DFT results

orthorhombic CdTe(0 1 0) surface in Pnma, film 9.5 angstroms in thickness
functional: DFT-r2SCAN
electron affinity: 3.55 eV
experiment: CdTe (cubic, F-43m): electron affinity 4.28 eV

Br3CaTl, point defect Na_Ca in a sheet, 1-in-6 replacement
functional: DFT-r2SCAN
remark: doubtful
electron affinity: 5.94 eV